r²SCAN run on Rb2Pb2(CO3)3 [I2_13] finished: avg. Bader vol. (Rb) = 25.6 Å^3, avg. Bader vol. (Pb) = 21.2 Å^3, avg. Bader vol. (C) = 3.2 Å^3, avg. Bader vol. (O) = 15.6 Å^3
r²SCAN run on BaIn4Ga [Cmcm] finished: avg. Bader vol. (Ba) = 28.2 Å^3, avg. Bader vol. (In) = 29.1 Å^3, avg. Bader vol. (Ga) = 23.1 Å^3